formula; symmetry; system; method; remark; surface energy per unit area [J/m²]
AgHg2AlSe4 (100); I-42m, tetragonal; 6.0 Å thick film; rMS-RPBEl; doubtful: it includes the strain energy of another functional's geometry; 0.10
YFeAl4 (001); Pmma, orthorhombic; 20.0 Å thick film; GGA-PBEsol; -; 1.51
Al2B2P3As (11-20); P3m1, trigonal; 7.0 Å thick film; PBEsol+D3; doubtful: it includes the strain energy of another functional's geometry; 0.67
ordered In0.4Al0.6Sb (100); I-4m2, tetragonal; 4.5 Å thick film; AM05; doubtful: it includes the strain energy of another functional's geometry; 0.44
CoMoP2 (10-10); P63/mmc, hexagonal; 14.2 Å thick film; HSE12; doubtful: it includes the strain energy of another functional's geometry; 2.34
Ca3IrAl3Si2; P-62m; (10-10) surface, 17.8 Å film; PET-OMAD-S (machine-learned potential); -; 1.09
Mg4AgCu (100); I422, tetragonal; 9.7 Å thick film; HISS; doubtful: it includes the strain energy of another functional's geometry; 1.01
Si2CGe; Cm; (010) surface, 8.3 Å film; PET-MAD-S 1.6 (machine-learned potential); -; 1.27
delafossite YCuO2; R-3m; (10-10) surface, 5.1 Å film; GGA-PBEsol; -; 1.83
InBNP (010); Cm, monoclinic; 6.0 Å thick film; HSE06; doubtful: it includes the strain energy of another functional's geometry; -0.15
Pt2Ag3 (001); I4/mmm, tetragonal; 10.3 Å thick film; HSE06; doubtful: it includes the strain energy of another functional's geometry; 0.89
Hf2ZrCoCu2Al3; Amm2; (110) surface, 5.6 Å film; r²SCAN; -; 2.37
LaC8 (10-11); P6/mmm, hexagonal; 9.5 Å thick film; PET-OMAD-S (machine-learned potential); -; 1.45
LaMn6Sn4Ge2; P6/mmm; (10-11) surface, 4.1 Å film; LDA; doubtful: it includes the strain energy of another functional's geometry; 1.52
Nb4CrSi3 (101); I4/mcm, tetragonal; 10.9 Å thick film; HSE06; doubtful: it includes the strain energy of another functional's geometry; 2.57
vacancy-ordered double perovskite cesium hexabromohafnate (111); -; 18.7 Å thick film; LDA; doubtful: it includes the strain energy of another functional's geometry; 0.09